First-principles data

We ran r2SCAN and r2SCAN+rVV10 on BaAg2GeSe2S2 in C2, #5 (remark: signs depend on the cell's orientation) and found that its electrons' part of the Pockels coefficient (r32) is 1.33 pm/V, its electrons' part of the Pockels coefficient (r12) is -1.51 pm/V, its electrons' part of the Pockels coefficient (r43) is 1.23 pm/V, its electrons' part of the Pockels coefficient (r61) is -1.30 pm/V, its electrons' part of the Pockels coefficient (r41) is -0.20 pm/V and its electrons' part of the Pockels coefficient (r63) is -0.07 pm/V.
When AgGaGeS4 in I-4 is calculated with r²SCAN, the highest polar longitudinal frequency is 411 cm-1.
We ran r²SCAN on CaTi2O5 in Cmcm, #63 (remark: without LO-TO splitting) and found that its highest zone-center phonon frequency is 972 cm⁻¹.
When AgAsF6 in R-3, #148 is calculated with r²SCAN, the nearest neighbours (As–F) is 1.74 Å and the nearest neighbours (Ag–F) is 2.48 Å.
We ran r²SCAN on tetragonal Ta5Si3 (at 600 K) (remark: metallic, and in good metals electrons carry most of the heat; by r2SCAN, their part is 9.9 W/(m K) at 300 K; the lattice part leaves out scattering by electrons, so may be too high) and found that its lattice thermal conductivity (a) is 16 W/(m K), its lattice thermal conductivity (b) is 16 W/(m K) and its lattice thermal conductivity (c) is 14 W/(m K).
When BaNbO2N in P4mm, #99 (at 300 K) is calculated with r²SCAN, the frequency below which heat is carried (50%) is 76 cm-1 and the frequency below which heat is carried (90%) is 309 cm-1.
When Zn4P6N12Te in I-43m, #217 is calculated with r²SCAN, the volume is 12.4 Å³ per atom.
We ran r²SCAN on LaPO4 in Cmcm, #63 and found that its rms displacement along one axis at 0 K (La) is 0.033 Å, its rms displacement along one axis at 0 K (P) is 0.041 Å and its rms displacement along one axis at 0 K (O) is 0.061 Å.
When EuPSe3 in P21/c (at 300 K) is calculated with r2SCAN+rVV10, the median free path (heat carriers) is 29 nm, the median speed (heat carriers) is 1.8 km/s and the median lifetime (heat carriers) is 15 ps.
We ran r2SCAN+SOC on holes in C4H18Cl6Hg3N2O2S2 in P-1 (remark: The holes are so heavy that they may hop rather than move in bands, which the calculation assumes) and found that its Seebeck coefficient at 900 K (doping 1e+18 per cm³) is 787 μV/K, its Seebeck coefficient at 900 K (doping 1e+19 per cm³) is 588 μV/K, its Seebeck coefficient at 900 K (doping 1e+20 per cm³) is 390 μV/K and its Seebeck coefficient at 900 K (doping 1e+21 per cm³) is 192 μV/K.
We ran r2SCAN+SOC on SrAg2S2 in P-3m1, #164 and found that its undoped Seebeck coefficient (a, 900 K) is -462 μV/K and its undoped Seebeck coefficient (c, 900 K) is -473 μV/K.
We ran r2SCAN+U on Ag2FeScO4 in P-3m1, #164 (at 600 K) and found that its cubic forces at classical thermal displacements percent of harmonic is 25, its four phonon percent of heat carrying phonons scattering is 20 and its tunnelling percent of conductivity is 5.